Simulation summary

Task: estimate the PBE+D3(BJ) result for a sheet of TiMo2VTe8 (Pm) (1 layer).
Answer: E$_f$ -0.3 eV atom⁻¹

Q: What does DFT (PBEsol) give for SnSi5 (P3m1)?
A: The a-axis length is 3.966 angstrom, the unit-cell edge length c is 9.767 angstrom, the ρ$_{calc}$ is 3.233 g cm⁻³, the mean nearest-neighbour (NN) spacing is 2.384 angstrom and the shortest distance between non-H atoms is 2.339 angstrom.

Q: What does DFT (LDA) give for Ag$_3$BrCrO$_4$ (P4/nmm) (remark: doubtful)?
A: The average high-frequency dielectric constant is 7.783 and the directionally averaged long-wavelength refractive index is 2.790.

Task: estimate the DFT (PBE) result for a (110) thin film of indium (In) (ca. 10 Å thick).
Answer: WF 3.7 eV

Q: What does DFT (PBE) give for the (001) surface of PdPtTe$_4$ (P2$_1$/c) (t$_{film}$ = 6.6 Å)?
A: The CBM depth below vacuum is 4.1 eV.

Task: estimate the RPBE result for the (110) surface of L10 AuCu (P4/mmm) (10.0 Å film).
Answer: WF 4.3 eV

Q: What does PET-OMat-S+D3(BJ) (machine-learned potential) give for beryllium-site lithium (Li$_{Be}$) in beryllium iodide (BeI$_2$) (C2/c) (site fraction 1/10) (remark: doubtful: it relaxed to a cell whose proportions differ from the given one's by over 8%)?
A: The substitution energy is -0.7 eV.

Q: What does MACE-MPA-0 (machine-learned potential) give for the (11-20) surface of InGaPAs (R3m) (4.1 Å film)?
A: The surface energy is 0.5 J m-2.